Computed values

CH₂NH₂_ad → CHNH₂_ad + H_ad on IrSi (011) (Si-terminated, axes b < a < c) was studied in RPBE//rev-vdW-DF2, where its barrier height from the adsorbed reactant to the transition state equals 0.67 eV.
Within ωB97M-V//r²SCAN+rVV10, tricarbonyl(trimethylenemethane)ruthenium adsorbed on a full inhibitor layer of 2,2,6,6-tetramethyl-3,5-heptanedione (enol) (bound by Hthd + OH* → C11H19O2* + H2O; 1.4 per nm²) on amorphous SiO2 with 4.1 OH per nm² (1.45 nm² cell) (remark: not checked against measurements; one patch of a glass that a learned potential made; the reference layer relaxed to a lower form; the slab has a lower form) is found to have an E_ads of the molecule (negative = bound) of -0.59 eV.
Niᵢ in 2H-molybdenum diselenide (using elemental reference phases for the atomic chemical potentials) was studied in HSE06 (remark: a lower state may be missing; a hybrid suits this metal reservoir poorly; not checked against measurements), where its formation energy for E_F in the middle of the band gap equals 0.88 eV, its most stable charge state with the Fermi level at midgap equals 0.00 e, its defect formation energy of the +1 charge state for E_F at the valence band edge equals 0.31 eV and its defect formation energy of the 0 charge state for E_F at the valence band edge equals 0.88 eV.
Within ωB97X-D3(BJ), the TS of the ligand exchange WOCl₄(g) + Si₂H₆(g) → WH(O)Cl₃(g) + SiH₃SiH₂Cl(g) (S = 0 pathway) is found to have a r(Si–Cl) for the bond being formed of 2.46 Å and a Mayer's bond order for the nascent silicon-chlorine bond of 0.51.